Calculations on SmLu₃ (space group P6₃/mmc, #194) with DFT-r2SCAN (remark: 4f moments left out; the magnetic order is undecided) yield a maximum local magnetic moment of 0.32 μ_B, a net magnetization of 0.20 T, a modulus of the electron spin polarization P(E_F) of 15 % and an energy of the lowest non-ferromagnetic order relative to the ferromagnetic state of 4 meV per magnetic atom.

Calculations on Y₃Sc₂Sb₃ (space group P6₃/mcm, #193) with DFT-r2SCAN yield a maximum local magnetic moment of 0.43 μ_B, a net magnetization of 0.09 T, a modulus of the electron spin polarization P(E_F) of 0.00 % and an energy of the lowest non-ferromagnetic order relative to the ferromagnetic state of 4 meV per magnetic atom.

With DFT-r2SCAN, we obtain for Co6GeB2 (space group Immm) a maximum local magnetic moment of 1.36 μ_B, a net magnetization of 0.98 T, a modulus of the electron spin polarization P(E_F) of 41 % and an energy of the lowest non-ferromagnetic order relative to the ferromagnetic state of 14 meV per magnetic atom.

Calculations on FeGa₁₅Si₁₆O₄₈ (space group P31m, #157) with DFT-r2SCAN (remark: the magnetic order is undecided) yield a maximum local magnetic moment of 3.62 μ_B, a net magnetization of 0.06 T and an energy of the lowest non-ferromagnetic order relative to the ferromagnetic state of 0.0 meV per magnetic atom.

With DFT-r2SCAN, we obtain for Ag16Hg7Ge8NbS32 (space group P1) (remark: the magnetic order is undecided) a maximum local magnetic moment of 0.59 μ_B, a net magnetization of 0.01 T and an energy of the lowest non-ferromagnetic order relative to the ferromagnetic state of 0.0 meV per magnetic atom.

With r2SCAN+rVV10, we obtain for manganese(II) nitrate (space group Pa-3, #205) a maximum local magnetic moment of 4.27 μ_B, a net magnetization of 0.00 T and an energy of the lowest non-ferromagnetic order relative to the ferromagnetic state of -1 meV per magnetic atom.

Calculations on BaV₃O₈ (space group P2₁/m, #11) with DFT-r2SCAN yield a maximum local magnetic moment of 0.63 μ_B, a net magnetization of 0.00 T and an energy of the lowest non-ferromagnetic order relative to the ferromagnetic state of -4 meV per magnetic atom.

Calculations on Ni₂CrTe₃ (space group P3m1, #156) with r2SCAN+rVV10 (remark: the magnetic order is undecided) yield a maximum local magnetic moment of 3.23 μ_B, a net magnetization of 0.00 T, a modulus of the electron spin polarization P(E_F) of 0.00 % and an energy of the lowest non-ferromagnetic order relative to the ferromagnetic state of -2 meV per magnetic atom.